Computed values

Sn₅S₂Se₂Te (R3m), in the Pb₅S₂Se₂Te lattice by r²SCAN → avg. NN distance rNN 2.899 Å, avg. NN distance at the Sn site (6 neighbors) 3.098 Å